Task: estimate the PBEsol+U result for YZnSn in P63/mmc.
Answer: DOS near EF (about ±0.2 eV) 0.452 states/eV per atom